Simulation summary

| Formula | Space group | Case | experimental value | Theory | Remark | Result |
|---|---|---|---|---|---|---|
| La3Y | P63/mmc, no. 194 | substitutional Sr impurity at the Y site, sublattice concentration 1/6 | - | DFT-PBE | - | DOS near EF (about ±0.4 eV) 1.769 states/eV per atom |
| 4H-SnS2 | P63mc | sheet, 3 layers | SnS2 (P-3m1): ionisation energy = 6.44 eV (single crystal, 300 K, slight surface contamination, possible band bending, XPS) | PBE+D3(BJ) | - | ionization potential (IP) 6.7 eV |
| α-cristobalite SiO2 | P41212 | (100) surface, 10.1 Å film | - | DFT-PBEsol | doubtful | distance between the top and bottom atomic planes of the slab 9.544 angstrom |
| CdHgSSe | P3m1, no. 156 | (11-20) slab, t_film = 4.3 Å | - | DFT-PBE | - | average nearest-neighbor distance 2.514 angstrom; distance between the top and bottom atomic planes of the slab 2.755 angstrom; shortest nearest-neighbor distance 2.475 angstrom |
| Mn2SO3 | Pmc21 | - | - | DFT-PBEsol | - | avg. distance from S to its 3 NNs 2.277 angstrom |
| SnGe3O4 | - | 2D form | - | DFT-HSE06 | doubtful | electron affinity χ 2.7 eV |
| S | P3221, no. 154 | P substitutional, sublattice concentration 1/27 | undoped S (orthorhombic, Fddd): band gap = 2.6 eV | DFT-PBE | - | calculated largest gap near EF 0.895 eV; calculated HOMO-LUMO gap 0.839 eV |
| LuHf2Zr | P-6m2 | (11-20) surface, 6.4 Å film | - | DFT-PBE | - | calculated band gap Eg 0.0 eV |
| Ca3NbO4 | Pm-3m, no. 221 | substitutional Lu impurity at the Ca site, sublattice concentration 1/12 | - | r²SCAN+SOC | - | DOS near EF (about ±0.4 eV) 0.397 states/eV per atom |
| B1 LiCl | - | (110) slab, t_film = 7.2 Å | bulk LiCl (NaCl structure, Fm-3m): band gap = 9.3 eV | DFT-r2SCAN | - | calculated band gap Eg 6.0 eV |
| SnGe | R-3m, no. 166 | substitutional P impurity at the Ge site, 12.5% P doping | - | DFT-PBEsol | - | DOS near EF (about ±0.4 eV) 0.171 states/eV per atom |
| orthorhombic PtSi | - | substitutional Ge impurity at the Si site, 25% Ge doping | - | DFT-PBE | - | DOS near EF (about ±0.4 eV) 0.249 states/eV per atom |
| BP | - | (110)-oriented film, ~11 Å thick, outermost P replaced by N | - | DFT-PBE | - | calculated minimum direct band gap 0.853 eV |
| Mg10CdPb | P-62m, no. 189 | (10-10) slab, t_film = 9.5 Å | - | DFT (LDA) | - | workfunction 3.1 eV |
| Hf5NbC6 | C2/m, no. 12 | - | - | DFT-PBE | - | lowest ω_opt(Γ) (< 0 if imaginary) 133.2 cm^-1 |
| Ta2NbGe3Si3 | C2, no. 5 | (001) slab, t_film = 13.3 Å | - | DFT-PBE | - | DOS near EF (about ±0.2 eV) 0.505 states/eV per atom |